DFT results

EtOH adsorbed on hydroxylated anatase TiO2(001), with 4.7 terminal OH per nm², coverage 0.78 per nm², intact / r²SCAN+rVV10 (remark: the real surface's reconstruction is left out) / closest bonding distance of adsorbate O to surface Ti 2.16 angstrom / largest Δr(C–O) upon adsorption 0.026 angstrom / largest Δr(C–H) upon adsorption -0.011 angstrom
MeOH adsorbed on bare TiN(111), ending in Ti, molecular adsorption, coverage 1.08 nm⁻² / vdW-DF2 (remark: at best metastable, as a reacted form is lower in r2SCAN+rVV10) / closest bonding distance of adsorbate O to surface Ti 2.38 angstrom